We ran B3LYP-D4/C-PCM with 12 explicit outer waters on the aqueous species Sc(H$_3$SiO$_4$)(H$_2$O)$_5$²⁺ (octahedral, singlet, ligand bound by 1 O, protonated at O ×3; ligand, in any protonation state: silicate) and found that its mean length of the bonds between Sc and ligand O is 1.956 angstrom, its ⟨r(Sc–OH2)⟩ is 2.177 angstrom, its no. of H-bonds donated to outer H₂O is 11 and its number of H-bonds accepted from outer-shell waters is 4.